First-principles data

crystal, space group, theory, G [GPa], elastic modulus [GPa]
orthorhombic B2Os2Y, #70, DFT (r2SCAN), 61, 166